Calculated properties

TiSiC2 (P-4m2), arsenic-for-carbon substitution, substituted fraction x = 1/16; r2SCAN; lattice parameter a 3.223 Å; unit-cell parameter c 4.702 Å; average distance from the impurity site to the 4 nearest atoms 2.362 Å; ΔV/V (per-atom volumes) 4.027 %
ordered W0.6Mo0.4S2, nanosheet; HSE12s; IP 6.21 eV
AlHf2N (11-20) surface (R-3m), 4.7 Å slab; PBEsol; near-Fermi-level density of states (DOS, window half-width ≈ 0.2 eV) 0.465 states/eV per atom
Y2OS2 (001) surface (P21/c), 10.1 Å slab; r2SCAN; specific surface energy 0.87 J m-2